Computed values

* clean aluminum (111) surface, ordered monolayer of C6H6O (R-OH → RO* + ½ H2, R = phenyl): BEEF-vdW on rev-vdW-DF2 geometries (remark: this kind of calculation missed its lab check) packing density with the lowest energy per molecule (out of 3.63, 4.15 and 4.84) 4.15 molecules/nm²
* bare tetragonal SrTiO3(001), TiO2-ended, ordered monolayer of the amine C4H11N (R-NH2 → RNH2*, R = butyl): rev-vdW-DF2 (remark: this kind of calculation missed its lab check) packing density with the lowest energy per molecule (out of 3.3 and 4.95) 3.30 molecules/nm²